Computed values

epsilon-tricobalt nitride / OFR2 / net moment 0.70 μB/atom
CuAgMnSnSe4 [I-4, #82], on the lattice of CuAgHgSnSe4 / DFT-PBEsol / net moment 0.60 μB/atom